Computed values

| crystal | symmetry | case | observed | functional | remark | result |
|---|---|---|---|---|---|---|
| tetragonal Co7Mn | P4/mmm | biaxially strained by -1% in the (110) plane | - | PBE | - | net magnetic moment μ 1.9 μB/atom |
| CoGe2NiSi4 | Pm | - | - | MACE-MPA-0 (machine-learned potential) | without LO-TO splitting | highest phonon wavenumber at q = 0 (without LO–TO splitting) 354 cm-1 |
| Mo3Co | P4/mmm | - | - | PBEsol | - | volume per atom 14 Å^3/atom |
| S2Ta | - | 2D sheet, under an in-plane biaxial strain of +1% | - | PBEsol+SOC | - | vacuum work function 6.0 eV |
| orthorhombic Se5V2 | Pbam | pressurized to 3 GPa | - | r2SCAN | - | net magnetic moment μ 0.3 μB/atom |
| trigonal Ca2FP | P-3m1 | - | - | PBEsol | - | heat of formation -1.9 eV per atom |
| cubic AgCl6K2Sb | Fm-3m | pressurized to 4 GPa | - | PBEsol | - | volume per atom 26 Å^3/atom |
| rhombohedral AsGa4NSb2 | R3m | - | - | PBE | - | density of states N(E) averaged over approximately EF ± 0.2 eV 0.194 states/eV per atom |
| monoclinic H2Na2OSe | Pm | - | - | LDA | - | volume per atom 15 Å^3/atom |
| YCo4B4 | P42/nmc | - | a = 5.028, c = 7.015 Å (298 K) | PBE | - | a-axis length 5.004 angstrom; unit cell dimension c 6.974 angstrom |
| rhombohedral CCr2N | R-3m | NM calculation | - | AM05 | - | calculated VBM–CBM gap 0.0 eV |
| thortveitite-type In2O7Si2 | - | - | - | PBEsol | doubtful | hole effective mass (harmonic mean over directions) 2.089 m₀ |
| monoclinic Co3Ni2Si10 | C2/m | -1.5% strain applied along the [010] axis | - | PBE | - | a-axis length 12.64 angstrom; b lattice parameter 3.743 angstrom; unit cell dimension c 9.332 angstrom; density 4.946 g/cm^3; avg. NN distance rNN 2.308 angstrom; smallest first-neighbour distance of nickel 2.321 angstrom |
| LuScInN3 | Imm2 | - | - | PBEsol | - | heat of formation -1.3 eV per atom |
| tetragonal BaIn6Zr | P4/mmm | +2% strain applied along the [001] axis | - | PET-MAD-S 1.6 (machine-learned potential) | - | E_strain 1.882 meV/atom; longitudinal stress in uniaxial tension (+) or compression (−) 1.176 GPa |
| cubic AlSb | F-43m | - | smallest direct gap 2.22 eV (zincblende, 298 K, electroreflectance) | GW (G₀W₀@PBE) | - | calculated Eg (direct) 2.165 eV |
| Zr2MoRh3 | R-3m | -1.5% biaxial strain in the (0001) plane | - | PBE | - | a-axis length 5.265 angstrom; unit cell dimension c 12.55 angstrom; density 9.709 g/cm^3; avg. NN distance rNN 2.723 angstrom; smallest first-neighbour distance of zirconium 2.998 angstrom; longest center-to-vertex distance in the Zr coordination polyhedron 3.197 angstrom |
| tetragonal O4TiW | I-4m2 | biaxially strained by -2% in the (001) plane | - | PBE | - | volume per atom 11 Å^3/atom |
| antifluorite Mg2Sn | Fm-3m | pressurized to 2 GPa | - | r2SCAN | - | softest optical mode frequency at q = 0 (negative if unstable) 208.2 cm-1 |
| cubic O3SrTi | Pm-3m | - | smallest direct gap 3.75 eV (cubic perovskite) | revTPSS | - | calculated Eg (direct) 2.279 eV |
| monoclinic C5GeSn6 | Cm | - | - | PET-OMat-S (machine-learned potential) | without LO-TO splitting | highest phonon wavenumber at q = 0 (without LO–TO splitting) 585 cm-1 |
| orthorhombic Mo3Se8W | Pmm2 | - | - | rev-vdW-DF2 | - | volume per atom 21 Å^3/atom |
| trigonal CNNbW | P3m1 | - | - | MACE-MPA-0 (machine-learned potential) | - | heat of formation -0.4 eV per atom |
| rhombohedral Al4NiPt3 | R3 | - | - | rev-vdW-DF2 | - | density of states N(E) averaged over approximately EF ± 0.2 eV 0.187 states/eV per atom |